Simulation summary

hydroxylated α-Al2O3(0001), with 15.3 bridging OH per nm², surface O atom (bonded to H and 2 Al, and to Zn of the adsorbate; donating 2 H bonds to O; level with the adsorbate-free surface's top heavy atom; one of 2 alike) beside intact adsorbed ZnCl2, coverage 0.73 per nm² / PBEsol ΔSCF on r2SCAN+rVV10 geometries (remark: its lab check passed, but had no case like this) / O 1s BE (vs. E_vac of the adsorbate-free surface, one-point calibration to experiment) 535.98 eV / XPS chemical shift of O 1s from the substrate component 1.64 eV
H₂PO₄⁻-mediated Ge–O cleavage of Ge(OH)₃-OSiH₃, a cluster model of oxidized SiGe, in aqueous solution, 3 further explicit waters, etchant at 1 mol/L, associative path / B3LYP-D4/C-PCM (remark: this method missed its lab check) / G(top) − G(bottom) at 25 °C for the two points that set the ωB97M-V barrier 28.1 kJ/mol
2H-WSe₂ in P6₃/mmc, No. 194, point defect Niᵢ / r2SCAN+rVV10 with HSE06 band edges (remark: a lower state may be missing; a further charge may be stable) / maximum stable charge state 1 e / minimum stable charge state 0.00 e
Ge(111) surface covered with adsorbed fluorine, reaction H2(g) + F* → H* + HF(g) (exchange with a surface group; the two bonds swap partners) at a surface Ge atom, 1.25 nm² cell / r2SCAN+rVV10 (remark: not checked against measurements; a state may be no true minimum) / reverse activation barrier measured from the adsorbed final state 1.71 eV
amorphous indium zinc oxide with an atomic In:Zn ratio of 1:2, O atom (bonded to 1 In and 3 Zn; 3.05 Å from the defect) at an O vacancy holding one H (charge +1; as H on metal; the missing O was bonded to 1 In and 3 Zn; nearest metals Zn at 1.6 Å, Zn at 2.3 Å, In at 2.3 Å, Zn at 2.9 Å and Zn at 3.6 Å) / LAK on r2SCAN geometries (remark: such values missed their lab check; a learned potential made the glass; includes a lasting rearrangement of the glass) / ¹⁷O NMR quadrupolar coupling parameter C_Q -2.15 MHz
Cl on the Si site at the Σ11 (113)[11̄0] symmetric tilt grain boundary of fluorite-structured CoSi₂, 1.07 solute atoms per nm² / LAK + Landauer transport (remark: the same calculation in r2SCAN missed its lab check on pure metals' clean boundaries; may not be converged) / solute-induced increase in specific grain boundary resistance 0.16 fΩ m² / areal resistance 2.22 fΩ m² / average probability of electron reflection 63.8 % / G/A (Landauer) 0.2871 ×10¹⁵ S/m²
α-cristobalite SiO2(101) with 4.9 single silanols per nm², etch step (*CH2)2(*O)SiF + CH3F(g) → (*CH2)(*O)SiF2 + *CH2(CH3) (CH3F breaking the Si-C back bond; CH2 in place of two of the site's O neighbours), 1.63 nm² cell / ωB97M-V//r2SCAN+rVV10 with a CCSD(T) cluster correction (remark: r2SCAN+rVV10 missed its lab check on barriers) / activation energy from the adsorbed state 3.72 eV / energy of the transition state relative to the isolated reactants 3.29 eV / backward reaction barrier 2.14 eV
amorphous Si₃N₄, surface groups: 4.3 NH₂/nm² + 4.3 NH/nm², reaction RuO4 → RuO4* (in which the surface's Si-N bond parts) at a full inhibitor layer of 2,2,6,6-tetramethyl-3,5-heptanedione (enol) (bound by Hthd + NH2* → C11H19O2* + NH3; 1.7 per nm²), 1.16 nm² cell, gas at 10 Pa / transition-state theory on optB88-vdW//r2SCAN+rVV10 (remark: not checked against measurements; a structure isn't fully relaxed; from a constrained structure, not a true saddle; its edge-sharing tetrahedra may be unusually reactive; its electronic state is in doubt; one patch of a glass that a learned potential made; other bonds change too; the final products' energy is unknown; the slab has a lower form; with estimated vibrations) / log10 of the net rate per site in s⁻¹ at 150 °C, ignoring competing reactions -38.8 / log10 of the net rate per site in s⁻¹ at 250 °C, ignoring competing reactions -31.2 / log10 of the net rate per site in s⁻¹ at 350 °C, ignoring competing reactions -26.0
ZB InP, point defect O_P, in its lowest form at each charge / DD-r2SCAN / (0/+1) CTL above the VBM 1.16 eV / pressure coefficient of ε(+1/0) − E_V 4 meV/GPa / d[E_C − ε(+1/0)]/dP 83 meV/GPa
fluorinated In₂O₃(111) surface of the bixbyite phase at a F coverage of 3.4 nm⁻², reaction In* + 3 F* + 2 Hacac(g) → In vacancy + InF(acac)2(g) + 2 HF(g) at a top In atom (originally bonded to 3 O and 3 F), 1.78 nm² cell / r2SCAN+rVV10 (remark: this method missed its lab check on which materials etch) / overall reaction energy, normalized per atom removed 5.30 eV
gas-phase dissociative electron attachment e⁻ + GaMe2(AsH3) → GaMe(AsH3)⁻ + CH3 / PBE0-D3(BJ)//ωB97X-D3(BJ) (remark: not checked against measurements) / thermodynamic threshold (T = 0 K) 1.44 eV
Te(NCO)⁺ formation from gas-phase TeH(NCO) (e⁻ + TeH(NCO) → Te(NCO)⁺ + H + 2e⁻) / B2GP-PLYP-D3(BJ)//ωB97X-D3(BJ) (remark: not checked against measurements) / thermodynamic threshold (T = 0 K) 11.15 eV
electron-attachment-induced cleavage of vapor-phase ZrH₂F₂ into neutral ZrH₂F and the atomic fluorine anion / CCSD(T)//ωB97X-D3(BJ) (remark: not checked against measurements) / thermodynamic threshold (T = 0 K) 3.62 eV
Ca-Ta co-doped h-BN-like AlN (16.7% Ca, 8.33% Ta of cation sites), constrained to be planar, stress-free, one quasi-random Al36Ca8Ta4N48 cell / r2SCAN+rVV10 / mean q_B(Al) 2.50 e / mean q_B(Ca) 1.40 e / mean q_B(Ta) 2.53 e / mean q_B(N) -2.32 e
pair of neutral Rb and W atoms in vacuum, lowest electronic state found, the interaction energy over the bare nuclei's repulsion / scalar-relativistic r2SCAN (remark: not checked against measurements) / ratio of the interatomic potential to the unscreened nuclear Coulomb repulsion at 0.8 Å 0.0116 / ratio of the interatomic potential to the unscreened nuclear Coulomb repulsion at 0.9 Å 0.00816 / ratio of the interatomic potential to the unscreened nuclear Coulomb repulsion at 1 Å 0.00575
Cu in Fm-3m, H migration by the interstitial mechanism / RPBE on rescaled r2SCAN geometries (remark: the same calculation in r2SCAN missed its lab check on activation energies) / migration barrier for 3D diffusion without ZPE correction 0.32 eV / E_m for 3D diffusion (incl. r2SCAN ZPE) 0.36 eV
the gas-phase dissociative electron attachment e⁻ + CFClBr2 → CFBr2 + Cl⁻ / CCSD(T)//ωB97X-D3(BJ) (remark: not checked against measurements) / thermodynamic threshold (T = 0 K) -0.36 eV
HfZrO₄ in Pc, No. 7, point defect Va_Hf, polar orthorhombic phase, Hf and Zr in alternate (001) planes, charge -1, spin 1/2, about C1 symmetry, nucleus: Hf with 7 O at 2.08 to 2.29 Å, 2.98 Å from the atom with the most spin / DD-PBE0 on HSE06 geometries (remark: the state is in doubt) / integrated spin magnetization in the atom's Voronoi volume 0.008 electrons
4H-SiC, nearest-neighbor Al_Si–C_Si pair, 4H polytype, charge -1, C1 symmetry, local vibrational mode: the 3rd highest of 3, mostly of atoms other than the defect's C, in a phonon gap / r²SCAN (remark: its lab check passed, but had no case like this) / ¹²C→¹³C isotope shift of the harmonic frequency for the defect's C atom -1.9 cm-1 / harmonic frequency shift on substituting ¹³C for ¹²C at a neighbouring site 1.71 Å from the defect C atom -13.7 cm-1
N(CH₃)₂ adlayer/β-Mo₂N(001) (Mo/N-terminated), 1.08 nm² cell / RPBE//rev-vdW-DF2 (remark: not checked against measurements) / mean formation energy per adsorbate at 0.9 per nm², referenced to CH₄(g), NH₃(g) and H₂(g) 2.11 eV / mean formation energy per adsorbate at 1.9 per nm², referenced to CH₄(g), NH₃(g) and H₂(g) 2.17 eV / mean formation energy per adsorbate at 2.8 per nm², referenced to CH₄(g), NH₃(g) and H₂(g) 2.23 eV / mean formation energy per adsorbate at 3.7 per nm², referenced to CH₄(g), NH₃(g) and H₂(g) 2.27 eV / mean formation energy per adsorbate at 4.6 per nm², referenced to CH₄(g), NH₃(g) and H₂(g) 2.41 eV / mean formation energy per adsorbate at 5.6 per nm², referenced to CH₄(g), NH₃(g) and H₂(g) 2.75 eV
Heusler Ni₂HfAl in Fm3̄m, No. 225 / RPBE (remark: not checked against measurements) / electron-phonon coupling strength λ 0.641 / transport e-ph coupling strength λ_tr 0.701 / logarithmic mean phonon energy, ω_log 10.1 meV
reaction Ru(dmbd)(CO)2* → Ru(CO)2* + dmbd* on Ru(10-11), dmbd: 2,3-dimethylbutadiene / harmonic transition-state theory on optB88-vdW//rev-vdW-DF2 (remark: the same calculation in rev-vdW-DF2 missed its lab check on barriers; DFT didn't follow the whole path) / log10 of the forward rate constant in s⁻¹ at 200 °C 4.6 / log10 of the forward rate constant in s⁻¹ at 300 °C 5.9 / log10 of the forward rate constant in s⁻¹ at 400 °C 6.8 / base-10 logarithm of the per-site reverse rate constant in s⁻¹ at 300 °C and unit coverages 2.2
180° domain wall on (010) in polar orthorhombic (Pca21) Hf₀.₆₂₅Zr₀.₃₇₅O₂, with the tetragonal pattern reversed and the polar layers in register, which is locally Pbca, one random arrangement of 168 sites / r2SCAN+rVV10 / average length of the bonds formed by Zr within a ferroelectric domain 2.158 angstrom / average length of the bonds formed by Hf within a ferroelectric domain 2.145 angstrom / average zirconium bond length at the domain wall 2.156 angstrom / average hafnium bond length at the domain wall 2.143 angstrom
polar orthorhombic (Pca21) ZrO₂ with Ga on 6.25% of the cation sites and compensating vacancies on 1.56% of the O sites, stress-free, one quasi-random Zr30Ga2O63 cell, uniform polarization reversal with the polar and spacer layers swapping roles / r2SCAN+rVV10 / average anion displacement relative to the cations 0.471 angstrom / effective anion charge averaged over the switching path -1.97 e